Simulation summary

HSE06+BSE run on C7H5F2NO [P21], under 2 GPa finished: binding energy of the lowest direct exciton = 2.003 eV, energy of the lowest bright exciton = 3.859 eV, refractive index at 589 nm with excitons = 1.915
PBEsol run on Sr2PdAg [P4/mmm] finished: density of states within about 0.2 eV of the Fermi level = 0.495 states/eV per atom, mean Fermi velocity = 5.729 10⁵ m/s, energy relative to the P21/m structure = 58.78 meV/atom
LDA run on ZrTaW [Imma] finished: density of states within about 0.2 eV of the Fermi level = 1.114 states/eV per atom
r2SCAN run on In5PAs4 [Imm2], (100) in-plane biaxial strain of +1.5% finished: longest distance from P to its first shell of neighbours = 2.594 Å, strain normal to the (100) plane = -0.956 %